First-principles data

According to RPBE//rev-vdW-DF2, the SiSiSi/Rh(211) adsorption system (remark: the same calculation in rev-vdW-DF2 missed its lab check; an adsorbate's atoms are at most weakly bonded to each other) has a formation energy ΔE_f with respect to gaseous SiH₄ and H₂ of -5.71 eV.